{"compound": "α-AlF₃(011̄2) with one extra AlF₃ formula unit", "system": "added Al atom (originally bonded to 5 F) carrying 1 SCH3 (the surface has 1 F fewer), 1.92 nm² supercell", "method": "r2SCAN+rVV10", "Bader charge of the Al atom [e]": 2.59, "total Bader charge of the ligands [e]": -0.71, "outward displacement of the Al atom [Å]": 0.16, "length of the Al atom's shortest bond to the surface [Å]": 1.83, "number of the Al atom's remaining bonds to the surface": 3}
{"compound": "bare amorphous Al2O3", "system": "top Al atom (originally bonded to 3 O) carrying 1 acac (the surface has 1 H on its O atoms), 1.11 nm² cell", "method": "r2SCAN+rVV10", "remark": "one patch of a glass that a learned potential made", "Bader charge of the Al atom [e]": 2.59, "total Bader charge of the ligands [e]": -0.87, "outward displacement of the Al atom [Å]": 0.40, "length of the Al atom's shortest bond to the surface [Å]": 1.71, "number of the Al atom's remaining bonds to the surface": 3}